Calculated properties

thermal ALD of RhAl on Al/Rh-terminated RhAl(110) from Rh(C2H4)2Cp, then Al(CH3CH(CH2)CH3)3 (doses: 10 Pa for 2 s then 100 Pa for 10 s, with 5 s purges) was studied in a mean-field microkinetic model on r2SCAN+rVV10//rev-vdW-DF2 (worse than guessing on published processes) (remark: this model missed its lab check; the model has no sink for the precursor's carbon, so any that stays limits growth; the cycles deposit an excess of the co-reactant's metal, with solid C favoured; the co-reactant alone keeps depositing its own metal), where its net growth per cycle (GPC) of Al at 400 °C equals 170 atoms/nm² and its net growth per cycle (GPC) of Rh at 400 °C equals 0.029 atoms/nm².

Within a mean-field microkinetic model on r2SCAN+rVV10//rev-vdW-DF2 (worse than guessing on published processes), thermal ALD of RuAl on Al/Ru-terminated RuAl(110) from Ru(acac)2(CO)2, then Al(CH3CH(CH2)CH3)3 (doses: 10 Pa for 2 s then 100 Pa for 10 s, with 5 s purges, acac: acetylacetonate) (remark: this model missed its lab check; the model has no sink for the precursor's carbon, so any that stays limits growth; the slab's lower magnetic state isn't used; the cycles deposit an excess of the co-reactant's metal, with solid Al2O3 favoured; not yet steady) is found to have a net growth per cycle (GPC) of Al at 300 °C of 1.5 atoms/nm² and a net growth per cycle (GPC) of Ru at 300 °C of 0.00 atoms/nm².